[DFT (r2SCAN)] intermetallic CoNi4Cu in P4/mmm: resistivity times mean free path along worst axis = 7.03 ×10⁻¹⁶ Ω m², spin polarisation of current = 46 %
[DFT (r2SCAN)] iridium nickel germanide Ir2NiGe in Fmmm: field gradient Vzz (Ni) = -1.61 ×10²¹ V/m², field gradient's asymmetry (Ni) = 0.95, quadrupole coupling size (Ni) = 6.32 MHz, highest NQR line (Ni) = 3.61 MHz, field gradient Vzz (Ge) = 1.53 ×10²¹ V/m², field gradient's asymmetry (Ge) = 0.67